NiV (space group P4/nmm) by DFT-HSE06 (remark: doubtful: it includes the strain energy of another functional's geometry) -> formation enthalpy -0.12 eV/atom